HSE06 run on cubic Ga₇AlSb₈ (F4̄3m), vanadium-for-Ga substitution, site 24g at 0.0 0.25 0.25 finished: zero-phonon transition energy for hole capture by the q = -1 defect = 0.66 eV, Franck-Condon shift d_FC for capture of a hole by a center of charge -1 = 0.12 eV, avg. phonon energy (h⁺ capture at q = -1) = 17 meV, lower-bound Huang-Rhys factor for capture of a hole by the defect with charge -1 = 7.1, ΔE_b (classical, nonradiative hole capture, q = -1) = 0.60 eV, emission peak energy for radiative hole capture in charge state -1 = 0.54 eV
r2SCAN+U run on cubic TiV₂O₄(111) surface (Fd3̄m), outermost layer a half-occupied layer of V, subsurface 4 O finished: γ_surf = 2.0 J/m^2
HSE06 run on GaP (gallium monophosphide), Hᵢ defect finished: (+/-) transition level above the valence band = 1.29 eV, (+/-) transition level below the conduction band = 0.95 eV
r2SCAN with HSE06 band edges run on tetragonal Ag₂MgGeO₄ (I4̄), Co_Mg defect (remark: further charges may be stable) finished: (+/0) donor level above the valence band = 1.40 eV, donor ionization energy (+/0) = 0.58 eV
r2SCAN with HSE06 band edges run on Ba5V3O12F (P63/m), O on F's site, in the growth that favours it most (remark: further charges may be stable) finished: formation energy (charge 0, Fermi level at VBM) = 1.09 eV, formation energy (charge -1, Fermi level at VBM) = 3.70 eV
r2SCAN+U run on tetragonal ZrVO₄(112) surface (I4₁/a), outermost layer O, subsurface 2 O finished: tensile surface stress τ averaged over in-plane directions = 1.0 N/m
r2SCAN with HSE06 band edges run on orthorhombic lanthanum scandium oxide, v_Sc defect finished: (3+/2+) triple donor level above the valence band = 0.56 eV, (3+/2+) triple donor level below the conduction band = 5.28 eV, (2+/+) double donor level above the valence band = 0.82 eV, (2+/+) double donor level below the conduction band = 5.02 eV, (+/3-) transition level above the valence band = 1.23 eV, (+/3-) transition level below the conduction band = 4.62 eV
r2SCAN with HSE06 band edges run on monoclinic Bi₂O₃ (bismuth sesquioxide) (P2₁/c), Mg_Bi defect, site 4e at 0.07 0.13 0.16 (remark: further charges may be stable) finished: (+/-) transition level above the valence band = 0.79 eV, (+/-) transition level below the conduction band = 2.55 eV